First-principles data

## gaseous GaCl(PH3), name: chloro(phosphine)gallium
G0W0@ωB97X-D3(BJ)//ωB97X-D3(BJ) results
remark: not checked against measurements
binding energy of occupied level 2, counted from the highest, with levels of like energy grouped: 10.5 eV
binding energy of occupied level 3, counted from the highest, with levels of like energy grouped: 11.0 eV
binding energy of occupied level 4, counted from the highest, with levels of like energy grouped: 11.4 eV
binding energy of occupied level 5, counted from the highest, with levels of like energy grouped: 13.9 eV
binding energy of occupied level 6, counted from the highest, with levels of like energy grouped: 14.1 eV
binding energy of occupied level 7, counted from the highest, with levels of like energy grouped: 14.2 eV

## gaseous Zn(SiCl3)Cl, name: chloro(trichlorosilyl)zinc
G0W0@ωB97X-D3(BJ)//ωB97X-D3(BJ) results
remark: not checked against measurements
binding energy of occupied level 2, counted from the highest, with levels of like energy grouped: 11.7 eV
binding energy of occupied level 3, counted from the highest, with levels of like energy grouped: 12.0 eV
binding energy of occupied level 4, counted from the highest, with levels of like energy grouped: 12.4 eV
binding energy of occupied level 5, counted from the highest, with levels of like energy grouped: 13.0 eV
binding energy of occupied level 6, counted from the highest, with levels of like energy grouped: 13.2 eV
binding energy of occupied level 7, counted from the highest, with levels of like energy grouped: 14.3 eV

## gaseous PbO2, name: lead dioxide
G0W0@ωB97X-D3(BJ)//ωB97X-D3(BJ) results
remark: not checked against measurements
binding energy of occupied level 2, counted from the highest, with levels of like energy grouped: 11.8 eV
binding energy of occupied level 3, counted from the highest, with levels of like energy grouped: 12.1 eV
binding energy of occupied level 4, counted from the highest, with levels of like energy grouped: 16.2 eV
binding energy of occupied level 5, counted from the highest, with levels of like energy grouped: 27.8 eV
binding energy of occupied level 6, counted from the highest, with levels of like energy grouped: 27.8 eV

## gaseous InBr3(PMe3), name: tribromo(trimethylphosphine)indium
G0W0@ωB97X-D3(BJ)//ωB97X-D3(BJ) results
remark: not checked against measurements
binding energy of occupied level 2, counted from the highest, with levels of like energy grouped: 10.0 eV
binding energy of occupied level 3, counted from the highest, with levels of like energy grouped: 10.1 eV
binding energy of occupied level 4, counted from the highest, with levels of like energy grouped: 11.3 eV
binding energy of occupied level 5, counted from the highest, with levels of like energy grouped: 13.4 eV
binding energy of occupied level 6, counted from the highest, with levels of like energy grouped: 14.0 eV
binding energy of occupied level 7, counted from the highest, with levels of like energy grouped: 15.0 eV

## gaseous LiI, name: lithium iodide
G0W0@ωB97X-D3(BJ)//ωB97X-D3(BJ) results
remark: not checked against measurements
binding energy of occupied level 2, counted from the highest, with levels of like energy grouped: 9.4 eV
binding energy of occupied level 3, counted from the highest, with levels of like energy grouped: 19.1 eV

## gaseous PbO, name: lead monoxide
G0W0@ωB97X-D3(BJ)//ωB97X-D3(BJ) results
remark: not checked against measurements
binding energy of occupied level 2, counted from the highest, with levels of like energy grouped: 15.4 eV
binding energy of occupied level 3, counted from the highest, with levels of like energy grouped: 25.7 eV

## gaseous Al(tBu)3, name: tris(tert-butyl)aluminium
G0W0@ωB97X-D3(BJ)//ωB97X-D3(BJ) results
remark: not checked against measurements
binding energy of occupied level 2, counted from the highest, with levels of like energy grouped: 11.0 eV
binding energy of occupied level 3, counted from the highest, with levels of like energy grouped: 11.2 eV
binding energy of occupied level 4, counted from the highest, with levels of like energy grouped: 11.6 eV
binding energy of occupied level 5, counted from the highest, with levels of like energy grouped: 13.0 eV
binding energy of occupied level 6, counted from the highest, with levels of like energy grouped: 13.3 eV
binding energy of occupied level 7, counted from the highest, with levels of like energy grouped: 13.6 eV

## gaseous InMe3(SMe2), name: (dimethyl sulfide)trimethylindium
G0W0@ωB97X-D3(BJ)//ωB97X-D3(BJ) results
remark: not checked against measurements
binding energy of occupied level 2, counted from the highest, with levels of like energy grouped: 9.6 eV
binding energy of occupied level 3, counted from the highest, with levels of like energy grouped: 11.8 eV
binding energy of occupied level 4, counted from the highest, with levels of like energy grouped: 13.1 eV
binding energy of occupied level 5, counted from the highest, with levels of like energy grouped: 13.6 eV
binding energy of occupied level 6, counted from the highest, with levels of like energy grouped: 15.1 eV
binding energy of occupied level 7, counted from the highest, with levels of like energy grouped: 15.4 eV

## gaseous AlH2(OEt), name: ethoxodihydridoaluminium
G0W0@ωB97X-D3(BJ)//ωB97X-D3(BJ) results
remark: not checked against measurements
binding energy of occupied level 2, counted from the highest, with levels of like energy grouped: 10.9 eV
binding energy of occupied level 3, counted from the highest, with levels of like energy grouped: 11.6 eV
binding energy of occupied level 4, counted from the highest, with levels of like energy grouped: 13.3 eV
binding energy of occupied level 5, counted from the highest, with levels of like energy grouped: 13.5 eV
binding energy of occupied level 6, counted from the highest, with levels of like energy grouped: 14.1 eV
binding energy of occupied level 7, counted from the highest, with levels of like energy grouped: 14.5 eV

## gaseous InMeBr2, name: dibromo(methyl)indium
G0W0@ωB97X-D3(BJ)//ωB97X-D3(BJ) results
remark: not checked against measurements
binding energy of occupied level 2, counted from the highest, with levels of like energy grouped: 10.5 eV
binding energy of occupied level 3, counted from the highest, with levels of like energy grouped: 11.0 eV
binding energy of occupied level 4, counted from the highest, with levels of like energy grouped: 11.5 eV
binding energy of occupied level 5, counted from the highest, with levels of like energy grouped: 14.3 eV
binding energy of occupied level 6, counted from the highest, with levels of like energy grouped: 14.9 eV
binding energy of occupied level 7, counted from the highest, with levels of like energy grouped: 22.7 eV

## gaseous SnMe3Ph, name: trimethyl(phenyl)tin
G0W0@ωB97X-D3(BJ)//ωB97X-D3(BJ) results
remark: not checked against measurements
binding energy of occupied level 2, counted from the highest, with levels of like energy grouped: 9.8 eV
binding energy of occupied level 3, counted from the highest, with levels of like energy grouped: 10.2 eV
binding energy of occupied level 4, counted from the highest, with levels of like energy grouped: 12.0 eV
binding energy of occupied level 5, counted from the highest, with levels of like energy grouped: 12.5 eV
binding energy of occupied level 6, counted from the highest, with levels of like energy grouped: 13.1 eV
binding energy of occupied level 7, counted from the highest, with levels of like energy grouped: 13.8 eV